tetragonal AgInCdSiSe4 (I-4)
functional: DFT (PBEsol)
lowest zone-centre optic mode frequency (negative when imaginary): 14.91 cm^-1